Computed values

Calculations on K7Ba5Cu7O12 in Cm with HSE yield a formation energy per atom of -1.51 eV per atom.
Calculations on MgLiNaSiS$_4$ in Pc, monoclinic (temperature: 300) with r²SCAN+rVV10 yield a c-axis lattice thermal conductivity at 300 K from the Boltzmann transport equation with r2SCAN of 3.09 W/(m·K).
Calculations on quaternary Heusler CoFeMnSi with the RPA on formation and cohesion (on r²SCAN's orbitals) yield an atomisation energy per atom within the random phase approximation (RPA) of 4.12 eV per atom.
Calculations on SnCa$_4$O$_5$ in I4, tetragonal with r²SCAN+rVV10 yield a shear modulus μ of 59 GPa and a modulus of elasticity in tension of 149 GPa.
Calculations on CuTaSe2 in P63mc with r²SCANh yield a formation energy per atom of -0.66 eV per atom.
Calculations on boron bismuthide in P6$_3$mc, hexagonal with HSE06 with spin-orbit coupling yield a difference between the direct and fundamental band gaps (HSE06+SOC) of 0.00 eV and a HSE06 energy gap without minus with spin-orbit interaction of 0.24 eV.
Calculations on ordered LuCu$_3$In$_{1.5}$Ga$_{0.5}$O$_6$ in P$\bar{3}$1m, trigonal with r²SCAN+U yield a total magnetic moment per atom of 0.00 μB per atom.
With HSE, we obtain for nitrosyl hexafluoroarsenate in I2$_1$3, cubic a calculated lowest direct bandgap of 5.10 eV.
Calculations on a Ga$_4$CoN$_5$(0001) slab in P3m1, trigonal with r²SCAN yield a surface formation energy of 2.14 J m⁻².
Calculations on samarium oxide bromide in P4/nmm, tetragonal with r²SCAN+rVV10 yield a density ρ of 6.66 g cm⁻³ and an energy relative to competing phases of -141 meV atom⁻¹. Experiment gives it a density of 6.616 g/cm³.
With HSE, we obtain for Cd$_4$Ba$_9$Sb$_8$Te in Imm2, orthorhombic a calculated bandgap of 1.08 eV.
Calculations on NbNiLaCaO$_6$ in P$\bar{1}$, triclinic with a learned potential, harmonic, on a structure that the potential relaxed and DFT didn't yield a MLIP-predicted lowest ω$_{opt}$(Γ) (< 0 if imaginary) of 93 cm^-1, a highest zone-centre mode wavenumber from an ML force field neglecting LO/TO splitting of 776 cm^-1, a minimum phonon frequency over cell-doubling q-points with a machine-learned interatomic potential (negative values denote imaginary frequencies) of 57 cm^-1, a largest imaginary phonon frequency from a machine-learning potential (given as negative, 0 if none) of 0 cm^-1, a highest phonon wavenumber calculated with a machine-learning force field of 779 cm^-1 and a ⟨ω$_{ph}$⟩ (ML potential) of 332 cm^-1.
With HSE, we obtain for C12H11BNF3 in P1 a calculated lowest direct bandgap of 2.63 eV.
Calculations on TiMo2C2 in R-3m with phonons alone in r²SCAN, at 300 K yield a r2SCAN electron mean free path at 300 K of 3.4 nm.
With Boltzmann equation in r²SCAN, we obtain for Cd$_2$BaSb$_2$ in P6$_3$/mmc, hexagonal a Wigner coherence term as a fraction of the total lattice thermal conductivity at 300 K (r2SCAN, Boltzmann transport) of 4.57 % and a mean ratio of phonon line width to phonon frequency at 300 K (DFT-BTE, r2SCAN) of 2.94 %.
With strained cells' stresses (r²SCAN+rVV10), we obtain for PdSiSe in Pca2$_1$, orthorhombic (temperature: 900, bands: hse06, carriers: holes, doping: 19) a longitudinal (P-wave) modulus fed into AMSET of 205 GPa.
Calculations on ordered CsIn$_{0.5}$Al$_{0.5}$O$_2$ in I$\bar{4}$, tetragonal with HSE yield a formation energy per atom of -2.01 eV per atom.
Calculations on a Be$_2$GeO$_4$(110) slab in I$\bar{4}$2m, tetragonal with r²SCAN yield a surface formation energy of 0.69 J m⁻².
Calculations on Pb4AsP3 in P-3 (temperature: 600, bands: hse06, carriers: holes, doping: 19) with strained cells' levels (r²SCAN, without spin-orbit coupling) yield a DP constant for holes of 1.4 eV.
Calculations on Cs3MnO4 in Pnma with r²SCAN+U yield a calculated lowest direct bandgap of 2.36 eV and a calculated energy gap including spin-orbit interaction of 2.35 eV.
With r²SCAN, we obtain for Zr$_2$MgN$_3$ in Immm, orthorhombic a minimum plasma energy over polarizations of 4.23 eV, a ratio of the second-largest to the largest principal plasma energy of 0.88, a solar absorptance of a flat surface of 49 %, a light transmittance τ$_v$ of a layer of thickness 200 nm under daylight illumination of 3 %, a Q$_{LSP}$ (−ε′/ε″) at 555 nm of 0.00 and an optical reflectance for 555 nm light of 15 %.
Calculations on GaAl7N8 in Cm with r²SCAN yield an a-axis lattice thermal conductivity at 300 K (r2SCAN, phonon BTE) of 124.96 W/(m·K), a BTE-calculated b-direction phonon thermal conductivity κ$_{ph}$ at 300 K in r2SCAN of 147.10 W/(m·K), a c-axis lattice thermal conductivity at 300 K from the Boltzmann transport equation with r2SCAN of 137.63 W/(m·K), a phonon mean free path at which the normalized cumulative κ$_L$ reaches 0.5 (BTE with r2SCAN, T = 300 K) of 654.6 nm, a mean κ$_{lat}$ at 300 K with no phonon–isotope scattering (r2SCAN phonon BTE) of 142.90 W/(m·K) and a 4-phonon to total scattering rate ratio for heat-carrying modes (phonon BTE, r2SCAN, 300 K) of 2.0 %.
Calculations on copper(II) tantalate in C2/m, monoclinic with r²SCAN+U yield a density ρ of 8.17 g cm⁻³ and an energy relative to competing phases of 111 meV atom⁻¹.
With r²SCAN, we obtain for Ti2WRe5 in R-3m a density ρ of 16.81 g cm⁻³, an energy relative to competing phases of 24 meV atom⁻¹, an energy of cohesion of 7.13 eV per atom and a total density of states (TDOS) at E$_F$ of 0.42 per eV per atom.